Calculated properties

Task: estimate the harmonic transition-state theory on optB88-vdW//rev-vdW-DF2 result for the reaction TaH2Cp2* → TaH2(Cp)* + (Cp)* on Si-terminated TaSi2(10-12) (remark: the same calculation in rev-vdW-DF2 missed its lab check on barriers; the surface itself rearranges; the barrier may be far too high, as the path may not begin at the reactant's lowest pose).
Answer: log10 of the backward rate constant in site⁻¹ s⁻¹ at 300 °C and unit coverages -3.9

Task: estimate the GGA-PBEsol result for B at the coincidence interface of Ru(0001) with N-terminated WC-type TaN(0001) (one solute atom per 1.01 nm², matched at 16:13 surface cells, rotated by 13.9°, TaN strained by 2.2% and 2.2%) (remark: not checked against measurements; an idealized interface, with no sites tried inside the TaN).
Answer: segregation energy from interstitial solution in bulk ruthenium to the energetically most favourable site (negative if bound) -0.64 eV

Task: estimate the non-spin-polarized r2SCAN+rVV10//rev-vdW-DF2 result for the reaction SiI2OH* → SiI2* + OH* on CsCl-type RuSi(110) (remark: the same calculation in rev-vdW-DF2 missed its lab check; these minima needn't be the lowest).
Answer: forward barrier height from the neighbouring reactant-side minimum to the transition state 1.203 eV and reverse activation barrier from the local minimum immediately after the transition state 0.145 eV

Q: What does HSE give for the Cl_i defect in diamond cubic Si (overall spin moment 0 μB when the defect charge is +1, 1 μB when it is 0) (remark: depends on the cell's size; such values missed their lab check)?
A: The full width at half maximum of the emission band at 0 K for hole capture at charge 0 is 0.08 eV.

Q: What does RPBE//r2SCAN+rVV10 give for the reaction SiMe2(NMe2)2 → C6H17N2Si* + H* (by C-H scission; SiMe2(NMe2)2 = bis(dimethylamino)dimethylsilane) on bare Mo(110) (1.12 nm² cell) (remark: not checked against measurements)?
A: The annealed-surface reaction energy, separated reactants to adsorbed products is 0.00 eV.

Q: What does ωB97M-V//r2SCAN+rVV10 give for CF2 adsorbed on amorphous SiO2 with 4.1 F per nm² (coverage 0.69 per nm², intact) (remark: not checked against measurements; one small patch, and a learned potential made the glass; the surface is metastable, as it has a lower form; at best metastable, as a reacted form is lower in r2SCAN+rVV10)?
A: The adsorption energy (negative if bound) is -0.31 eV.

Q: What does r²SCAN give for a freestanding 1.05-nm-thick (110)-oriented thin film of AlRh (Pm-3m) (5-layer slab at 300 K, current in the [1-10] direction) (remark: not checked against measurements)?
A: The ballistic conductance per unit width G/W is 5.26 G₀/nm, the area-normalized ballistic conductance is 0.387 ×10¹⁵ S/m², the ballistic conductance per unit area relative to bulk is 0.941 and the bulk-normalized conductivity (CRTA, same τ as bulk) is 0.823.

Q: What does HSE06 on r2SCAN geometries give for an O vacancy (charge +1; the missing O was bonded to 1 In, 1 Ga and 1 Zn; nearest metals Ga at 1.9 Å, Zn at 2.3 Å, In at 2.5 Å, Zn at 3.2 Å and In at 3.4 Å) in non-crystalline InGaZnO4 (remark: not checked against measurements; a learned potential made the glass; it may ionize in a larger cell; this form is never the stable one in HSE06)?
A: The In, Ga and H hyperfine-induced ESR width (SD of the full spectrum about its centre) is 88.6 mT, the rms width of the whole ESR spectrum from In, Ga and H hyperfine coupling with the dominant nucleus omitted is 44.2 mT and the unpaired-spin participation ratio relative to the cell size (about 170 atoms) is 0.037.